Computed values

We ran PBE+D3(BJ) on In₂AlPAs₂(010) [Cm, #8] (slab thickness = 4.1 Å) and found that its electron affinity is 3.60 eV.
We ran HSE06@PBE on AlBNP(112̄0) [P3m1, #156] (slab thickness = 7.9 Å) and found that its electron affinity is 3.17 eV.
We ran DFT (r2SCAN) on Hg₂ZnTe₃(010) [Imm2, #44] (slab thickness = 6.7 Å) and found that its electron affinity is 3.90 eV.
We ran optB88-vdW on a two-dimensional structure of SbBr₃ [C2/m, #12] (4-layer stack) and found that its electron affinity is 4.46 eV.
When ordered Cd₀.₅Zn₀.₅Se(112̄0) [P3m1, #156] (slab thickness = 12.4 Å) is calculated with PBEsol+D3(BJ), the electron affinity is 4.32 eV.
We ran DFT-PBEsol on a two-dimensional structure of ordered BiBr₀.₅I₂.₅ (remark: doubtful) and found that its electron affinity is 4.01 eV.
We ran PBE+D3(BJ) on GaAlNAs(112̄0) [P3m1, #156] (slab thickness = 3.6 Å) and found that its electron affinity is 3.29 eV.
We ran rev-vdW-DF2 on a two-dimensional structure of CdCl2-type CoCl₂ (4-layer stack) and found that its electron affinity is 6.30 eV.
We ran DFT-PBEsol on rutile MgF₂(001) (slab thickness = 7.6 Å) and found that its electron affinity is 1.76 eV.
Experiment gives GaN (P63mc) an electron affinity of 4.1 eV. When cubic GaN(110) (slab thickness = 6.4 Å) is calculated with PBEsol+D3, the electron affinity is 4.05 eV.
We ran DFT-PBEsol on the (110) face of thortveitite (Sc₂Si₂O₇) (slab thickness = 15.2 Å) and found that its electron affinity is 3.14 eV.
We ran DFT-PBE on Mo substituting for W in a sheet of WSe2 (1 in 12) and found that its electron affinity is 3.49 eV.
We ran AM05 on ordered In₀.₅Ga₀.₅P(112̄0) [P3m1, #156] (slab thickness = 8.1 Å) and found that its electron affinity is 3.53 eV.
When ordered InP₀.₆As₀.₄(112̄0) [R3m, #160] (slab thickness = 4.2 Å) is calculated with PBEsol+D3(BJ), the electron affinity is 3.53 eV.
We ran DFT (LDA) on Fe₂SbAsS₂(010) [Pc, #7] (slab thickness = 11.6 Å) (remark: doubtful) and found that its electron affinity is 4.70 eV.
When NaSb(001) [P2₁/c, #14] (slab thickness = 16.4 Å) is calculated with DFT-PBEsol, the electron affinity is 2.76 eV.
When double perovskite Sr₂CoReO₆(100) (slab thickness = 8.4 Å) is calculated with DFT-PBE (remark: not the ground state; doubtful), the electron affinity is 4.14 eV.
We ran r2SCAN+D3(BJ) on a sheet of 3R-MoSe2 [R3m] (1 layer) and found that its electron affinity is 3.98 eV.
We ran PBE+D3(BJ) on Sn₂SiGe₃(010) [Cm, #8] (6.3 Å film with H-terminated surfaces) and found that its electron affinity is 3.42 eV.
We ran DFT-PBEsol on a two-dimensional structure of ordered MoS₀.₅Se₁.₅ [Pmn2₁, #31] (1 monolayer) (remark: doubtful) and found that its electron affinity is 4.09 eV.
We ran DFT-PBEsol on ordered Ga₀.₅Al₀.₅As(010) [Cm, #8] (slab thickness = 4.0 Å) and found that its electron affinity is 3.78 eV.
We ran DFT-PBEsol on ordered Ca₀.₅Sr₀.₅O₂(100) [I422, #97] (slab thickness = 12.1 Å) and found that its electron affinity is 1.35 eV.
In experiments on Nb2O5 (phase not stated), the electron affinity is 4.25 eV. When Nb₂O₅(010) [Pmmn, #59] (slab thickness = 6.4 Å) is calculated with r2SCAN+rVV10, the electron affinity is 3.78 eV.
When ordered In₀.₅Al₀.₅P₀.₅As₀.₅(112̄0) [P3m1, #156] (slab thickness = 8.2 Å) is calculated with HSE06@PBE, the electron affinity is 3.58 eV.
Experimentally, the (10-10) surface of ZnO (P63mc) has an electron affinity of 4.6 eV (single crystal, (10-10) face, sputtered and annealed, extrapolated to time zero after annealing, ARUPS). When the (10-10) surface of wurtzite ZnO [P63mc] (11.4 Å film) is calculated with WC, the electron affinity is 4.90 eV.
When In₂GaSb₂As(010) [Cm, #8] (slab thickness = 9.0 Å) is calculated with r2SCAN+D4, the electron affinity is 3.85 eV.
When a two-dimensional structure of GeI₂ [R3̄m, #166] (1 monolayer) is calculated with PBE0@PBE, the electron affinity is 3.07 eV.
When the (112̄0) face of α-alane (AlH₃) (slab thickness = 11.2 Å) is calculated with DFT-PBE, the electron affinity is 4.86 eV.
We ran r2SCAN+rVV10 on a sheet of 1T-HfS2 [P-3m1] (4 layers) and found that its electron affinity is 5.18 eV.
We ran HSE06@PBE on a two-dimensional structure of ordered InSe₀.₅S₀.₅ [P3m1, #156] (4-layer stack) (remark: doubtful) and found that its electron affinity is 4.44 eV.
We ran PBE+D3 on AgCuCl₂(112̄0) [P3m1, #156] (slab thickness = 7.9 Å) and found that its electron affinity is 4.09 eV.
We ran r2SCAN+D3(BJ)-ATM on the (10-10) surface of Mg2SnZn3S3Se3 [P31m] (18.1 Å film) and found that its electron affinity is 3.33 eV.